DFT results

| Formula | System | Method | Remark | log10 of the net rate per site in s⁻¹ at 150 °C, ignoring competing reactions | log10 of the net rate per site in s⁻¹ at 250 °C, ignoring competing reactions | log10 of the net rate per site in s⁻¹ at 350 °C, ignoring competing reactions | log10 of the net rate per site in s⁻¹ at 450 °C, ignoring competing reactions |
|---|---|---|---|---|---|---|---|
| amorphous SiO2 with 4.1 OH per nm², carrying the product of O-H* + Ru(EtCp)(dmpd) → O-Ru(EtCp)* + Hdmpd | reaction Ru(EtCp)* + H2 → RuH* + EtCpH, 1.45 nm² cell, gas at 10 Pa | transition-state theory on r2SCAN+rVV10 | not checked against measurements; a structure isn't fully relaxed; one patch of a glass that a learned potential made; the precursor's own reaction is doubtful; the product can fall back, so it assumes a further step that takes 1 s; the reference surface isn't in its lowest form; the reference surface relaxed to a lower form; the saddle may be that of another motion; the slab has a lower form; with estimated vibrations | -11.3 | -11.3 | -11.3 | -11.4 |